Calculated properties

We ran HSE06 hybrid DFT on NiPt2HfGe2 [P-4m2] and found that its density of states within about 0.2 eV of the Fermi level is 0.439 states/eV per atom.
When Ni15CoFe4 [P4/mmm] (-3% [110] uniaxial strain) is calculated with SevenNet-l3i5 (machine-learned potential), the volume is 11 Å³/atom.
When CuF2 [P42/mnm] is calculated with PBEsol+DMFT (remark: not the ground state), the largest lasting moment of a d shell in the paramagnet is 0.968 μB and the largest instantaneous moment of a d shell is 0.986 μB.
We ran DFT-LDA on Rb2GeBr4 [I4/mmm] and found that its mean electron mass is 0.17 m_e.
When C2N2S2Se [Pnma] (at a pressure of 0.5 GPa) is calculated with HSE06+D3(BJ), the mean electron mass is 0.75 m_e.
We ran DFT (PBEsol) on ScGeTaO6 [P42nm] and found that its bulk modulus is 215 GPa.
When In3Nb2Sc [Cmmm] is calculated with r2SCAN meta-GGA, the density is 7.881 g/cm³, the mean distance to the nearest neighbour is 2.964 Å, the lattice constant a is 4.290 Å, the lattice constant b is 12.67 Å, the lattice constant c is 4.459 Å and the mean distance from the Nb site to its 12 nearest neighbours is 3.047 Å.
When InCsSe3 [Cc] is calculated with DFT-LDA, the theoretical band gap is 1.5 eV.
When PbMgF4 [Cmcm] is calculated with GLLB-SC, the theoretical smallest direct gap is 8.427 eV.
We ran HSE06 hybrid DFT on Sn2Si2CGe3 [Cmm2] (+3% shear strain between [001] and [010]) and found that its density of states within about 0.2 eV of the Fermi level is 0.060 states/eV per atom.
We ran GFN1-xTB (tight binding) on C4Si [R3m] (+1.2% [0001] uniaxial strain) and found that its mean electron mass is 0.80 m_e.
We ran DFT (PBEsol) on V2Sr3Se7 [I4/mmm] (at a pressure of 1.5 GPa) and found that its change in volume is -2.477 %.